[r2SCAN] CaAu4Zn2 [I4/mmm]: theoretical density = 12.46 g/cm3, formation energy with respect to competing phases = -4 meV per atom, cohesive energy = 3.17 eV/atom, Fermi-level density of states = 0.29 per eV per atom
[PBEsol] TiMoRe [P-3m1], wavelength: 633, thickness: 10: mean absorption cross section per unit volume of a small sphere in water at wavelengths from 400 to 700 nm = 9.9 μm² per μm³, mean absorption cross section per unit volume of a small sphere in water at wavelengths from 700 to 1350 nm = 3.7 μm² per μm³, imaginary part of the interband dielectric function averaged over 800–2500 nm = 44.6